First-principles data

LuGa3 in Pm-3m by PW91 (remark: doubtful: the k-mesh, or the interpolation on it, may be too coarse) -> electronic density of states near the Fermi level (within about 0.4 eV) 0.351 states/eV per atom
SnHf3O8 in Immm, (001) surface, 10.2 Å film by PBE (remark: doubtful: it includes the strain energy of another functional's geometry) -> E_surf 1.30 J m⁻²
GaAl5As6 in Pmm2, orthorhombic, neutral aluminum-site vacancy (site 2 of 3), supercell size: 24 atoms by PBEsol -> average outward relaxation of the first-neighbor shell around the defect -0.217 Å, largest atomic shift in the host crystal 0.305 Å
Li4MgHg2Ge in R3m, rhombohedral, neutral lithium-site vacancy (next to 3 Ge, 4 Hg, 4 Li and 3 Mg), 32-atom supercell, referenced to the pure elements by SevenNet-0 (machine-learned potential) -> formation energy E_f 0.56 eV
In2GaSb3 (11-20) surface in P3m1, trigonal, 4.5 Å thin film by PBEsol -> ionisation energy 4.84 eV
zinc-blende InP in F-43m, (110) surface, 16.6 Å film by PBE -> ionisation energy 5.17 eV; vs lab value: ionisation energy 5.69 eV ((110) face, photothreshold)
ordered Hf0.5Ti0.5Ge0.5Si1.5 (100) surface in C2, monoclinic, 6.4 Å thin film by PET-OMat-S (machine-learned potential) -> E_surf 1.55 J m⁻²
PtNiGeSi in P21/m by MACE-MPA-0 (machine-learned potential) -> E_form -0.49 eV atom⁻¹